DFT results

[HSE06] diamond cubic Si (Fd-3m), Tc on Si's site, charge 0, spin 1/2, about D2d symmetry: net spin on all the Si atoms = 0.02 electrons, net spin on all the Tc atoms = 0.98 electrons